Calculated properties

DFT (r2SCAN) gives tetragonal (P42/nmc) HfO2:Ta,N with Ta at a cation-site fraction of 3.12% and N at an anion-site fraction of 1.56% (σ = 0, single SQS configuration, Hf31TaO63N) (remark: not checked against measurements; the tetragonal cell is distorted, and is tetragonal only on average) a shortest edge of the pseudocubic cell of 5.063 Å, a middle edge of the pseudocubic cell of 5.092 Å and a longest edge of the pseudocubic cell of 5.210 Å.
transition-state theory on ωB97M-V//r2SCAN+rVV10 gives the reaction O-[C4H12NSi]* + Mo(NtBu)2(NMe2)2 → O-Mo(NtBu)2(NMe2)* + [C4H12NSi]NMe2 (Mo(NtBu)2(NMe2)2 = bis(tert-butylimido)bis(dimethylamido)molybdenum) at a full inhibitor layer of bis(dimethylamino)dimethylsilane (bound by SiMe2(NMe2)2 + H* → SiC4H12N* + C2H7N; 1.8 per nm²) on amorphous Al2O3 surface with an OH density of 7.2 nm⁻² (surface cell area 1.11 nm², p = 10 Pa) (remark: not checked against measurements; a higher saddle may lie on the way; an unconfirmed saddle; crowded by its periodic images; one patch of a glass that a learned potential made; the slab has a lower form; with estimated vibrations) a log10 of the rate constant of the reaction from the adsorbed state in s⁻¹ (250 °C) of -21.5.